Crystal  Symmetry  Method  N(E) within ~0.4 eV of E_F [states/eV per atom]
AlB2-type WB2  P6/mmm  WC  0.437
barium palladium phosphide BaPd2P4  #139  GGA-PBEsol  0.293